Calculated properties

Crystal; Symmetry; Case; Theory; Remark; Result
TiN(111) with a complete O layer at the next N layer's sites and H on 1/3 of the O; -; reaction O-H* + ZnEt2 → O-ZnEt* + C2H6 (first ligand exchange), 0.93 nm² simulation cell; r2SCAN+rVV10; -; Zn–O distance for the bond formed in the reaction, in the product 2.24 Å
Rh; Fm-3m; interstitial O paired with Cl substituting for Rh, 108-site cell, 2.30 Å separation, no common host neighbours, O with 3 Rh neighbours; RPBE on rescaled r2SCAN geometries; "not checked against measurements; the interaction reaches far, so further shells and periodic images may matter"; binding energy of the complex (positive if association is favoured) 1.002 eV
α-quartz SiO2(10-10) with 7.6 vicinal silanols per nm², after adsorbing 0.8 HCl per nm²; -; 1.31 nm² cell; r2SCAN+rVV10; from a provisional projection; "average ICOHP of the Cl-H bonds for added Cl coordinated to 1 H -7.34 eV; avg. Cl-H bond order from ICOBI, added Cl on 1 H 0.78"
amorphous Si₂N₂O slab with 1.7 NH₂, 3.4 OH and 3.4 NH per square nanometre, after adsorbing 0.8 HF per square nanometre; -; in-plane supercell area: 1.18 nm2; rev-vdW-DF2//r2SCAN+rVV10; "a rebuilt layer, which a real surface needn't reach; one patch of a glass that a learned potential made; the starting surface has a lower form"; vacuum-level shift ΔE_vac from the unmodified surface, with the slab-interior potential as reference 0.12 eV